formula, system, functional, remark, "log10 of the Eyring rate per bond in s⁻¹ (80 °C, in pure water)", "log10 of the Eyring rate per bond in s⁻¹ (160 °C, in pure water)"
water-mediated scission of the Si-Si σ bond in SiH3-SiH3 in the aqueous phase (silicon cluster model), "4 further explicit waters, in pure water, associative path", LC-ωPBE-D3(BJ)/SMD//B3LYP-D4, this method missed its lab check; the change with temperature is unreliable, -8.8, -6.3